First-principles data

According to scalar-relativistic LDA, a homonuclear pair of neutral scandium atoms in isolation (lowest state found, referenced to the free atoms) (remark: not checked against measurements) has an interaction potential at an internuclear distance of 0.2 Å of 8464.2 eV, an interaction potential at an internuclear distance of 0.25 Å of 5359.6 eV, an interaction potential at an internuclear distance of 0.3 Å of 3519.1 eV, an interaction potential at an internuclear distance of 0.35 Å of 2397.3 eV, an interaction potential at an internuclear distance of 0.4 Å of 1676.5 eV and an interaction potential at an internuclear distance of 0.45 Å of 1207.1 eV.
According to scalar-relativistic r2SCAN, a two-atom system of uncharged N and Fe in free space (lowest state found, referenced to the free atoms) (remark: not checked against measurements) has an interaction potential at an internuclear distance of 0.125 Å of 8952.5 eV, an interaction potential at an internuclear distance of 0.15 Å of 6508.0 eV, an interaction potential at an internuclear distance of 0.2 Å of 3713.0 eV, an interaction potential at an internuclear distance of 0.25 Å of 2286.6 eV, an interaction potential at an internuclear distance of 0.3 Å of 1503.8 eV and an interaction potential at an internuclear distance of 0.35 Å of 1042.9 eV.
According to scalar-relativistic LDA, an isolated pair of neutral H and Zr atoms (lowest electronic state found, relative to the separate atoms) (remark: not checked against measurements) has an interaction potential at an internuclear distance of 1.2 Å of 1.222 eV, an interaction potential at an internuclear distance of 1.3 Å of -0.500 eV, an interaction potential at an internuclear distance of 1.4 Å of -1.637 eV and an interaction potential at an internuclear distance of 1.5 Å of -2.359 eV.
According to scalar-relativistic r2SCAN, an isolated pair of neutral Ba and Pb atoms (lowest electronic state found, relative to the separate atoms) (remark: not checked against measurements) has an interaction potential at an internuclear distance of 0.4 Å of 9525.5 eV, an interaction potential at an internuclear distance of 0.45 Å of 6707.5 eV, an interaction potential at an internuclear distance of 0.5 Å of 4880.1 eV, an interaction potential at an internuclear distance of 0.6 Å of 2709.4 eV, an interaction potential at an internuclear distance of 0.7 Å of 1579.0 eV and an interaction potential at an internuclear distance of 0.8 Å of 971.3 eV.